Calculated properties

GeSiTa (P4/mmm) | DFT-PBE (remark: doubtful: it includes the strain energy of another functional's geometry) | enthalpy of formation -0.26 eV/atom
MgO$_3$Zn$_2$ (P3m1), 33% unlike-species pairs, P3m1 ordering | DFT-PBE | enthalpy of formation -1.85 eV/atom
CoFe$_2$O$_4$ (Fd$\bar{3}$m) | DFT-PBEsol | enthalpy of formation -1.10 eV/atom; vs expt.: formation enthalpy = -1088.7 kJ/mol (cubic, 298 K)
CO$_2$ (Fm$\bar{3}$m) | PW91 | enthalpy of formation 2.12 eV/atom
Ge$_2$HfSi$_2$Ti (F222) | DFT-PBE | enthalpy of formation -0.44 eV/atom
GeHf$_2$O$_8$Si (I$\bar{4}$) | DFT-PBEsol (remark: doubtful: it includes the strain energy of another functional's geometry) | enthalpy of formation -2.95 eV/atom
Ca$_2$O$_4$Os (Cmce) | DFT (r2SCAN) | enthalpy of formation -2.29 eV/atom
MoW (Cmmm) | PBE+rVV10L (remark: doubtful: it includes the strain energy of another functional's geometry) | enthalpy of formation 0.00 eV/atom